Within r2SCAN meta-GGA, yttrium zirconate pyrochlore (+2.4% axial strain in the [001] direction) is found to have a V/N of 13.3 Å3/atom.
Within HSE06 hybrid DFT, Ru$_2$CoSi (F-43m) is found to have a density of states within about 0.2 eV of the Fermi energy of 0.266 states/eV per atom, a spin polarization near E$_F$ of 38.53 % and a largest local magnetic moment (spin contribution) of 2.103 μ_B.
Within r2SCAN+D3(BJ), Cd$_2$Al$_2$Te$_4$Se (P-3m1) is found to have a formation enthalpy of -0.49 eV/atom.
Within r2SCAN meta-GGA, RuRh2In3 (I4/mmm) (+2.25% biaxial strain in the (001) plane) is found to have a density of states within about 0.4 eV of the Fermi energy of 0.336 states/eV per atom, a strain energy per atom of 12.73 meV/atom and an avg. in-plane stress (+ = tension) of 5.570 GPa.
Within GGA-PBEsol, CoFe (C2/m) (ε$_{biax}$ = +3% in the (001) plane) is found to have a unit-cell edge length a of 9.046 Å, a unit-cell edge length b of 2.498 Å, a cell parameter along the c axis of 4.170 Å, a ρ of 9.335 g/cm^3, a distance from cobalt to the furthest atom in its first coordination sphere of 2.498 Å and a lattice strain Δd/d$_0$ of the (001) planes of -2.213 %. Experimentally, unstrained CoFe (phase not stated) has a density of 8.3 g/cm³ (Permendur, nominal 50% Co).
WO3 (Pm-3m) (at 20 GPa) was studied in MN12-SX (remark: doubtful), where its m$_h$* (harmonic average over directions) equals 1.500 m_0.
Within PET-MAD-S 1.6 (machine-learned potential), Pd$_2$C (I4/mcm) (remark: without LO-TO splitting) is found to have a top zone-centre optical mode of 234 cm⁻¹.
WCo5 (Cmmm) (+1.2% biaxial strain in the (001) plane) was studied in GGA-PBEsol, where its theoretical band-gap energy equals 0.00 eV.
Within GGA-PBEsol, Ba2SrCu3As3 (R32) (R32 order with 58% unlike pairs) is found to have a density of states within about 0.4 eV of the Fermi energy of 0.298 states/eV per atom and an energy relative to the R32 ordering with 67% unlike pairs of -1.409 meV/atom.
GeI2 (P63mc) (on the lattice of GeAt2) was studied in MS2, where its CBM effective mass equals 0.34 m_0.
Within MACE-MPA-0 (machine-learned potential), AuBiO$_2$ (P6$_3$/mmc) is found to have a V/N of 18.7 Å3/atom.
VMo2SiN2 (P4mm) was studied in GGA-PBEsol, where its density of states within about 0.2 eV of the Fermi energy equals 0.636 states/eV per atom.